First-principles data

At the optB88-vdW//rev-vdW-DF2 level, the reaction Rh(CH2CHCHCH2)Cp(g) + 9 (CH3)2NNH2(g) → Rh(s) + 9 CH3NCH2(g) + 9 HCN(g) + 29/2 H2(g) (remark: this method missed its lab check, putting depositions too far uphill) shows a ZPE-uncorrected reaction energy (electronic energies only) of 14.01 eV, a reaction free energy at 200 °C with each gas at 1 bar of -5.87 eV, a reaction free energy at 300 °C with each gas at 1 bar of -9.13 eV and a reaction free energy at 400 °C with each gas at 1 bar of -12.45 eV.

At the rev-vdW-DF2 level, the reaction 6 Al(CH3CH(CH2)CH3)3(g) + 1/2 [ScI3]2(g) → Al3Sc(s) + 3 Al(CH3CH(CH2)CH3)2I(g) + 12 CH3C(CH2)CH3(g) + 6 H2(g) (remark: this method missed its lab check, putting depositions too far uphill) shows a ZPE-uncorrected reaction energy (electronic energies only) of 8.05 eV, a reaction free energy at 200 °C with each gas at 1 bar of -3.92 eV, a reaction free energy at 300 °C with each gas at 1 bar of -6.05 eV and a reaction free energy at 400 °C with each gas at 1 bar of -8.19 eV.

According to rev-vdW-DF2, the reaction 4/3 CoAl(s) + CoCp(CO)2(g) → 2/3 Al2O3(s) + 7/3 Co(s) + 23/4 C(s) + 5/4 CH4(g) (remark: this method missed its lab check, putting depositions too far uphill) has a ZPE-uncorrected reaction energy (electronic energies only) of -8.32 eV, a reaction free energy at 200 °C with each gas at 1 bar of -7.83 eV, a reaction free energy at 300 °C with each gas at 1 bar of -7.73 eV and a reaction free energy at 400 °C with each gas at 1 bar of -7.62 eV.

According to rev-vdW-DF2, the reaction Ru(cymene)(tmm)(g) + 14 HCOOH(g) → Ru(s) + 28 CO(g) + 24 H2(g) (cymene: p-cymene, tmm: trimethylenemethane) (remark: this method missed its lab check, putting depositions too far uphill) has a ZPE-uncorrected reaction energy (electronic energies only) of 35.13 eV, a reaction free energy at 200 °C with each gas at 1 bar of 4.45 eV, a reaction free energy at 300 °C with each gas at 1 bar of -0.65 eV and a reaction free energy at 400 °C with each gas at 1 bar of -5.78 eV.

At the rev-vdW-DF2 level, the reaction Ir(C2H4)2(acac)(g) + 5/2 H2(g) → Ir(s) + 2 C2H4(g) + 2 CO(g) + 3 CH4(g) (acac: acetylacetonate) (remark: this method missed its lab check, putting depositions too far uphill) shows a ZPE-uncorrected reaction energy (electronic energies only) of -0.30 eV, a reaction free energy at 200 °C with each gas at 1 bar of -3.07 eV, a reaction free energy at 300 °C with each gas at 1 bar of -3.65 eV and a reaction free energy at 400 °C with each gas at 1 bar of -4.22 eV.

At the RPBE//rev-vdW-DF2 level, the reaction MoCl5(g) + 13/2 SiHCl3(g) → MoSi2(s) + 9/2 SiCl4(g) + 13/2 HCl(g) (remark: this method missed its lab check, putting depositions too far uphill) shows a ZPE-uncorrected reaction energy (electronic energies only) of 0.63 eV, a reaction free energy at 200 °C with each gas at 1 bar of -1.09 eV, a reaction free energy at 300 °C with each gas at 1 bar of -1.42 eV and a reaction free energy at 400 °C with each gas at 1 bar of -1.75 eV.

At the optB88-vdW//rev-vdW-DF2 level, the reaction Ni(Me-amd)2(g) + 2/3 Si3H8(g) → NiSi2(s) + 2 CH3NC(CH3)NCH2(g) + 11/3 H2(g) (Me-amd: N,N'-dimethylacetamidinate) (remark: this method missed its lab check, putting depositions too far uphill) shows a ZPE-uncorrected reaction energy (electronic energies only) of 0.60 eV, a reaction free energy at 200 °C with each gas at 1 bar of -2.09 eV, a reaction free energy at 300 °C with each gas at 1 bar of -2.56 eV and a reaction free energy at 400 °C with each gas at 1 bar of -3.04 eV.

At the RPBE//rev-vdW-DF2 level, the reaction 5 Nb(CH3)3Cl2(g) + 3/2 Si2Cl6(g) + 17 H2(g) → Nb5Si3(s) + 15 CH4(g) + 19 HCl(g) (remark: this method missed its lab check, putting depositions too far uphill) shows a ZPE-uncorrected reaction energy (electronic energies only) of -6.68 eV, a reaction free energy at 200 °C with each gas at 1 bar of -11.29 eV, a reaction free energy at 300 °C with each gas at 1 bar of -12.49 eV and a reaction free energy at 400 °C with each gas at 1 bar of -13.62 eV.

At the rev-vdW-DF2 level, the reaction Ni(CH2CHCH2)2(g) + SiH3N(CH3)2(g) → NiSi(s) + 2 CH3CHCH2(g) + HN(CH3)2(g) (remark: this method missed its lab check, putting depositions too far uphill) shows a ZPE-uncorrected reaction energy (electronic energies only) of -2.59 eV, a reaction free energy at 200 °C with each gas at 1 bar of -3.13 eV, a reaction free energy at 300 °C with each gas at 1 bar of -3.28 eV and a reaction free energy at 400 °C with each gas at 1 bar of -3.43 eV.

At the RPBE//rev-vdW-DF2 level, the reaction Co(CH2CHCH2)(CO)3(g) → Co(s) + C2H4(g) + 1/2 C2H2(g) + 3 CO(g) (remark: this method missed its lab check, putting depositions too far uphill) shows a ZPE-uncorrected reaction energy (electronic energies only) of 3.23 eV, a reaction free energy at 200 °C with each gas at 1 bar of 0.53 eV, a reaction free energy at 300 °C with each gas at 1 bar of 0.02 eV and a reaction free energy at 400 °C with each gas at 1 bar of -0.48 eV.

According to r2SCAN+rVV10//rev-vdW-DF2, the reaction Co(EtCp)2(g) + Al(CH3)3(g) → CoAl(s) + 31/14 cyclo[C(CHCH3)CHCHCHCH](g) + 23/14 H2(g) + 3/2 CH4(g) (remark: this method missed its lab check, putting depositions too far uphill) has a ZPE-uncorrected reaction energy (electronic energies only) of 1.13 eV, a reaction free energy at 200 °C with each gas at 1 bar of -1.11 eV, a reaction free energy at 300 °C with each gas at 1 bar of -1.50 eV and a reaction free energy at 400 °C with each gas at 1 bar of -1.89 eV.

At the r2SCAN+rVV10//rev-vdW-DF2 level, the reaction Mo((CH3)3CN)2Cl2(g) + 2/3 NH3(g) → Mo(s) + 2 CH3C(CH2)CH3(g) + H2(g) + 4/3 N2(g) + 2 HCl(g) (remark: this method missed its lab check, putting depositions too far uphill) shows a ZPE-uncorrected reaction energy (electronic energies only) of 3.84 eV, a reaction free energy at 200 °C with each gas at 1 bar of 0.00 eV, a reaction free energy at 300 °C with each gas at 1 bar of -0.67 eV and a reaction free energy at 400 °C with each gas at 1 bar of -1.34 eV.

According to r2SCAN+rVV10//rev-vdW-DF2, the reaction 3 Rh(acac)(CO)2(g) + 4 SiH3N(CH3)2(g) → Rh3Si4(s) + 4 CH3NCH2(g) + 3 CH3CCH(g) + 3 CH2CO(g) + 6 CO(g) + 13/2 H2(g) + 3 H2O(g) (acac: acetylacetonate) (remark: this method missed its lab check, putting depositions too far uphill) has a ZPE-uncorrected reaction energy (electronic energies only) of 14.95 eV, a reaction free energy at 200 °C with each gas at 1 bar of 0.70 eV, a reaction free energy at 300 °C with each gas at 1 bar of -1.91 eV and a reaction free energy at 400 °C with each gas at 1 bar of -4.52 eV.

At the rev-vdW-DF2 level, the reaction WBr5(g) + 13/4 SiH2Cl2(g) → WSi2(s) + 5/4 SiBr4(g) + 13/2 HCl(g) (remark: this method missed its lab check, putting depositions too far uphill) shows a ZPE-uncorrected reaction energy (electronic energies only) of 0.99 eV, a reaction free energy at 200 °C with each gas at 1 bar of -0.93 eV, a reaction free energy at 300 °C with each gas at 1 bar of -1.30 eV and a reaction free energy at 400 °C with each gas at 1 bar of -1.68 eV.

At the optB88-vdW//rev-vdW-DF2 level, the reaction 6 Al(CH3CH(CH2)CH3)3(g) + Ru(chd)(CO)3(g) → RuAl6(s) + C6H6(g) + 9 CH3CH(CH3)CH3(g) + 9 CH3C(CH2)CH3(g) + 3 CO(g) + H2(g) (chd: 1,3-cyclohexadiene) (remark: this method missed its lab check, putting depositions too far uphill) shows a ZPE-uncorrected reaction energy (electronic energies only) of 1.19 eV, a reaction free energy at 200 °C with each gas at 1 bar of -10.89 eV, a reaction free energy at 300 °C with each gas at 1 bar of -13.22 eV and a reaction free energy at 400 °C with each gas at 1 bar of -15.51 eV.

At the r2SCAN+rVV10//rev-vdW-DF2 level, the reaction NbH3Cp2(g) + 2 SiH4(g) → NbSi2(s) + 5 C2H2(g) + 11/2 H2(g) (remark: this method missed its lab check, putting depositions too far uphill) shows a ZPE-uncorrected reaction energy (electronic energies only) of 10.47 eV, a reaction free energy at 200 °C with each gas at 1 bar of 4.71 eV, a reaction free energy at 300 °C with each gas at 1 bar of 3.64 eV and a reaction free energy at 400 °C with each gas at 1 bar of 2.55 eV.